compound; space group; case; functional; remark; result
HgGeSe; P3m1, trigonal; Cd substituting for Hg (Cd_{Hg}), 1/9 substitution; HSE06; doubtful: it includes the strain energy of another functional's geometry; ΔE_sub 0.09 eV
K2AsPH2; P1; -; PET-MAD-S 1.6 (machine-learned potential); -; volume 26.7 Å3/atom
(010) K2Ni3Se4 surface; Fddd, orthorhombic; 10.4 Å thick film; r2SCAN; -; surface energy per unit area 0.82 J m-2
(010) VHf3NbC5 surface; Imm2, orthorhombic; 4.5 Å thick film; rev-vdW-DF2; -; workfunction 3.51 eV